Simulation summary

Within OFR2, SrSi2 (space group P63/mmc) is found to have a density of states within about 0.2 eV of the Fermi energy of 0.272 states/eV per atom and a total-energy difference E − E_I41/amd of 36.26 meV per atom. Within r²SCAN+rVV10, MnRh (space group Pm-3m, no. 221) (+1.6% biaxial strain in the (110) plane) is found to have a density of states within about 0.2 eV of the Fermi energy of 0.885 states/eV per atom, an average v_F of 3.819 10⁵ m/s, an electron spin polarization in an energy window around E_F of 66.00 %, a largest atomic spin magnetic moment of 3.733 Bohr magnetons, a strain energy E_s of 7.372 meV per atom and a direction-averaged in-plane stress σ_ip (positive for tension) of 5.037 GPa. In the lab, unstrained MnRh (tetragonal CuAu (L1_0) type, P4/mmm) shows an ordered moment of 2.3 μB (for Mn, 77 K, neutron diffraction). Within GGA-PBEsol, SrAgZn2In (space group Imm2, no. 44) is found to have a density of states within about 0.2 eV of the Fermi energy of 0.530 states/eV per atom, a direction-averaged Drude plasma frequency of 6.089 eV and a bulk resistivity × MFP, directional mean of 11.03 10⁻¹⁶ Ω m². Within DFT-LDA, HfPt2Au (space group I4/mmm, no. 139) (+1% biaxial strain in the (001) plane) is found to have a density of states within about 0.2 eV of the Fermi energy of 0.281 states/eV per atom, an average v_F of 6.934 10⁵ m/s, a strain energy E_s of 2.766 meV per atom and a direction-averaged in-plane stress σ_ip (positive for tension) of 2.898 GPa. Within r²SCAN, tau-MnAl (space group P4/mmm) (+1% uniaxial strain along [100], other dimensions held) is found to have a density of states within about 0.2 eV of the Fermi energy of 0.524 states/eV per atom, an average v_F of 5.280 10⁵ m/s, an electron spin polarization in an energy window around E_F of -45.24 %, a largest atomic spin magnetic moment of 2.908 Bohr magnetons, a strain energy E_s of 1.182 meV per atom and a longitudinal stress in uniaxial tension (+) or compression (−) of 2.767 GPa. In experiments on unstrained MnAl (τ, P4/mmm), the ordered moment is 1.94 μB (for Mn). 2H-TaSe2 (space group P63/mmc, no. 194) (-0.8% uniaxial strain along [1-100]) was studied in DFT-LDA, where its density of states within about 0.2 eV of the Fermi energy equals 0.835 states/eV per atom. Within r²SCAN+rVV10, fluorite-type PtAl2 (+2.25% shear strain between [001] and [110]) is found to have a density of states within about 0.2 eV of the Fermi energy of 0.377 states/eV per atom, an average v_F of 10.31 10⁵ m/s, a strain energy E_s of 1.434 meV per atom and a shear component of the stress tensor of 1.129 GPa. Mn2CSb (space group P63/mmc, no. 194) was studied in r²SCAN+SOC, where its density of states within about 0.2 eV of the Fermi energy equals 0.468 states/eV per atom, its largest atomic spin magnetic moment equals 2.818 Bohr magnetons and its largest magnitude of the atomic orbital moment μ_L equals 0.018 Bohr magnetons.